Calculations on the gas-phase dissociative electron attachment e⁻ + WEtCl5 → WEtCl4 + Cl⁻ with r2SCAN-D4//ωB97X-D3(BJ) (remark: not checked against measurements) yield a thermochemical threshold energy at 0 K of -1.37 eV. Calculations on electron ionization of gaseous GeCl$_{3}$(OH) with neutral loss of GeCl$_{3}$ to leave OH⁺ and 2 free electrons with r2SCAN-D4//ωB97X-D3(BJ) (remark: not checked against measurements) yield a thermochemical threshold energy at 0 K of 16.95 eV. With ωB97M-V//ωB97X-D3(BJ), we obtain for the gas-phase dissociative ionization e⁻ + AlBrI → AlBr⁺ + I + 2 e⁻ (remark: not checked against measurements) a thermochemical threshold energy at 0 K of 10.46 eV. Calculations on the gas-phase dissociative ionization e⁻ + RuCp(CO)2 → Ru(CO)2⁺ + Cp + 2 e⁻ with PBE0-D3(BJ)//ωB97X-D3(BJ) (remark: not checked against measurements) yield a thermochemical threshold energy at 0 K of 11.51 eV.